| Crystal | Functional | Remark | Result |
|---|---|---|---|
| P6_3mc PbI2(0001) [4H polytype]/R-3m KErTe2(0001) stack | r2SCAN+rVV10 | - | interfacial work of separation 0.226 J/m2; shortest film–substrate distance 3.64 Å; dipole potential step across the interface 1.43 eV |
| P-6m2 NbN(10-10)/Fm-3m Li2Se(111) stack, fit 2 | r2SCAN+rVV10 | this method failed a lab check: work of separation | interfacial work of separation 0.461 J/m2 |
| Fm-3m NaI(100)/Pc Ag2ZnSiS4(010) stack | r2SCAN+rVV10 | - | interfacial work of separation 0.278 J/m2; shortest film–substrate distance 2.76 Å; dipole potential step across the interface -0.893 eV |
| Fm-3m Al(111)/R-3m LiPb(01-12) stack | r2SCAN+rVV10 | - | interfacial work of separation 1.26 J/m2; shortest film–substrate distance 2.94 Å; contact potential difference Φ(Al) − Φ(LiPb) 0.292 eV |
| Fm-3m SrCl2(110) on R-3m BaSiF6(10-10) | r2SCAN+rVV10 | - | interfacial work of separation 0.369 J/m2; shortest film–substrate distance 2.61 Å; dipole potential step across the interface 0.798 eV |
| I4_1/amd LuPO4(100)/R-3m KHoS2(0001) stack | r2SCAN+rVV10 | - | interfacial work of separation 0.203 J/m2; shortest film–substrate distance 2.88 Å; dipole potential step across the interface 0.460 eV |
| P4_2/mnm MgF2(101)/Fdd2 PtF4(010) stack | r2SCAN+rVV10 | - | interfacial work of separation 0.452 J/m2; shortest film–substrate distance 1.96 Å; dipole potential step across the interface -3.60 eV |
| Fd-3m NdPt2(111)/P6_3mc AlN(11-20) stack | r2SCAN+rVV10 | this method failed a lab check: work of separation | interfacial work of separation 2.12 J/m2 |
| P4/mmm MnIr(112)/Pnma YAlO3(001) stack | r2SCAN+rVV10 | this method failed a lab check: work of separation | interfacial work of separation 2.08 J/m2 |
| P6_3/mmc Ru(0001)/P4_2/mnm SnO2(100) stack, fit 3 | r2SCAN+rVV10 | this method failed a lab check: work of separation | interfacial work of separation 2.28 J/m2 |
| Al-terminated LiAlO2(101)–W(110) interface | r2SCAN+rVV10 | this method failed a lab check: a work of adhesion's change between two substrates | interfacial work of separation 2.18 J/m2; W_adh (upper limit 2 × metal surface energy) 2.18 J/m2; equilibrium contact angle 116 ° |
| bilayer CaPSe3 | r2SCAN+rVV10 | this method failed a lab check: work of separation | work of adhesion 0.218 J/m2 |
| I-42d CuAlSe2(101)/R3m MoS2(0001) stack | r2SCAN+rVV10 | - | interfacial work of separation 0.232 J/m2; shortest film–substrate distance 2.27 Å; dipole potential step across the interface 0.304 eV |
| P42/mnm RuO2(110) on Fm-3m CdF2(110), fit 2 | r2SCAN+rVV10 | this method failed a lab check: work of separation | interfacial work of separation 0.994 J/m2 |
| P-31m CaSb2O6(10-12)/Cmcm Ta3N5(110) stack | r2SCAN+rVV10 | - | interfacial work of separation 1.50 J/m2; shortest film–substrate distance 2.08 Å; dipole potential step across the interface 0.328 eV |
| P4/mbm Mo3B2(110)/Fm-3m MgO(100) stack, fit 2 | r2SCAN+rVV10 | this method failed a lab check: work of separation | interfacial work of separation 1.28 J/m2 |